A Ga atom (bonded to 4 O at 1.81 to 1.90 Å) (the higher in coupling of 2 such) in low-density amorphous structure of InGaZnO4 at 5.24 grams per cubic centimetre (defect-free, quenched sample 4) was studied in r2SCAN with semicore states (remark: such values missed their lab check; a learned potential made the glass; the sign means little, as η is near 1), where its quadrupole interaction constant C_Q of the ⁷¹Ga nucleus equals 20.1 MHz.